According to DFT-LDA, CdMnCl₄ in No. 12 (remark: doubtful) has an electron effective mass m* of 1.86 m_0.
According to GGA-PBEsol, SnSiGeN₄ in No. 6 has an electron effective mass m* of 0.28 m_0.
At the GGA-PBE level, ordered CsGaTe₁.₅S₀.₅ in No. 1 shows an electron effective mass m* of 0.66 m_0.
According to vdW-DF-C09, an ultrathin sheet of BP (boron phosphide) in No. 194 (2 layers) has an electron effective mass m* of 0.05 m_0.
At the GLLB-SC level, an ultrathin sheet of BN (boron nitride) in No. 187 (4 layers) (remark: doubtful) shows an electron effective mass m* of 0.55 m_0.
At the GGA-PBEsol level, ordered HgIn₀.₅Ga₁.₅Se₄ in No. 5 shows an electron effective mass m* of 0.10 m_0.
At the TASK level, ordered Mg₀.₅Zn₀.₅Ga₂O₄ in No. 216 shows an electron effective mass m* of 0.31 m_0.
At the GGA-PBE level, YSc₃Al₂N₆ in No. 6 shows an electron effective mass m* of 0.53 m_0.
According to GGA-PBEsol, ordered Cd₀.₅Mg₀.₅Al₀.₅Ga₁.₅O₄ in No. 160 has an electron effective mass m* of 0.26 m_0.
At the revPBE level, ordered AlAs₀.₂₅P₀.₂₅Sb₀.₅ in No. 8 shows an electron effective mass m* of 0.37 m_0.
According to r²SCAN, Y₂BiSb₃O₈Br₂ in No. 107 has an electron effective mass m* of 0.27 m_0.
According to rev-vdW-DF2, an ultrathin sheet of ordered InTe₀.₂₅Se₀.₂₅S₀.₅ in No. 6 (1 layer) has an electron effective mass m* of 0.20 m_0.
According to GGA-PBE, InGaZnO4 in Cm has an electron effective mass m* of 0.20 m_0. Experimentally, InGaZnO4 (amorphous) has an electron mass of 0.34 m_e.
According to optB88-vdW, ordered LiTa₀.₇₅Nb₀.₂₅O₃ in No. 146 (remark: doubtful) has an electron effective mass m* of 1.30 m_0.
At the GLLB-SC level, an ultrathin sheet of ordered In₀.₅Ga₀.₅Se in No. 186 (4 layers) shows an electron effective mass m* of 0.16 m_0.
At the RPBE level, ordered PbS₀.₈Se₀.₂ in No. 12 (remark: doubtful) shows an electron effective mass m* of 0.16 m_0.